Simulation summary

r²SCAN gives a Ga atom (with a share of the trapped electrons; neighbours O at 1.85, 1.85 and 1.89 Å; nearest metal Ga at 2.38 Å; 4.75 Å from the defect) at interstitial H (charge -1; as a hydroxyl; nearest metals Ga at 2.4 Å, Zn at 2.5 Å, Ga at 2.7 Å, Zn at 2.8 Å and Ga at 2.9 Å) in amorphous Ga-Zn oxide (Ga:Zn = 2:1) (remark: not checked against measurements; a learned potential made the glass; metals trap two of the electrons; includes a lasting rearrangement of the glass; without the cell's charged background, about 0.2 eV higher per unit of positive charge; with the core hole its sign may differ) a Ga 1s binding energy shift in the initial-state approximation, relative to the Ga mean in the pristine film of -0.09 eV and a defect-induced initial-state shift in the Ga 1s binding energy of the same atom of -0.24 eV. r²SCAN predicts that a Ga atom (bonded to 4 O; 3.59 Å from the defect) at an O vacancy (charge 0; the missing O was bonded to 2 Ga and 1 Zn; nearest metals Ga at 1.6 Å, Zn at 1.7 Å, Ga at 2.8 Å, Zn at 3.0 Å and Ga at 3.2 Å) in amorphous Ga-Zn oxide (Ga:Zn = 1:1) (remark: not checked against measurements; a learned potential made the glass; with the core hole its sign may differ) has a Ga 1s binding energy shift in the initial-state approximation, relative to the Ga mean in the pristine film of 0.58 eV and a defect-induced initial-state shift in the Ga 1s binding energy of the same atom of -0.11 eV. r²SCAN predicts that a Ga atom (bonded to 4 O; 3.63 Å from the defect) at an O vacancy (charge 0; the missing O was bonded to 1 In and 2 Ga; nearest metals Ga at 1.3 Å, Ga at 1.8 Å, In at 2.4 Å, Ga at 3.3 Å and Ga at 3.6 Å) in amorphous In-Ga-O with In:Ga = 1:5 (remark: not checked against measurements; a learned potential made the glass; with the core hole its sign may differ) has a Ga 1s binding energy shift in the initial-state approximation, relative to the Ga mean in the pristine film of -0.16 eV and a defect-induced initial-state shift in the Ga 1s binding energy of the same atom of 0.13 eV. r²SCAN predicts that a Ga atom (bonded to 5 O; to 4 O without the defect; 1.83 Å from the defect) at an O vacancy with one H 3.9 Å away (charge +1; as H on metal; the missing O was bonded to 3 Ga; the metals nearest to the vacant site are Ga at 1.8 Å, Ga at 2.1 Å, Ga at 2.4 Å, Ga at 2.9 Å and Ga at 3.2 Å) in amorphous Ga-Zn oxide (Ga:Zn = 5:1) (remark: not checked against measurements; a learned potential made the glass; without the cell's charged background, about 0.2 eV higher per unit of positive charge; with the core hole its sign may differ) has a Ga 1s binding energy shift in the initial-state approximation, relative to the Ga mean in the pristine film of 0.27 eV and a defect-induced initial-state shift in the Ga 1s binding energy of the same atom of 0.23 eV.